compound & system & theory & remark & log10 of the Eyring rate per bond in s⁻¹ (80 °C, 1 mol/L of etchant) \\
\hline
the aqueous cleavage of the Si-N bond of SiF3-NHSiH3 (a cluster model of silicon nitride) by HF & 4 further explicit waters, etchant at 1 mol/L, associative path & r²SCAN-D4/SMD//B3LYP-D4 & this method missed its lab check; the change with temperature is unreliable; ωB97M-V's Si-N barriers are far below those from measured etch rates & 6.8 \\
cleavage of the Si–O bond in Si(CH$_3$)$_2$(OH)-OSi(OH)$_3$, a molecular model of low-k organosilicate glass, by the F⁻ ion in water & associative attack at 1 molar etchant, with 3 more water molecules included explicitly & PBE0-D3(BJ)/SMD//B3LYP-D4 & this method missed its lab check; the change with temperature is unreliable & -0.3 \\